Calculations on monoclinic Li2AcBSeS3 (space group Cm) with HSE06 (remark: doubtful: it includes the strain energy of another functional's geometry) yield a mixing energy relative to Li2AcBS4 and Li2AcBSe4 in the I-42m structure of 3.637 meV atom⁻¹.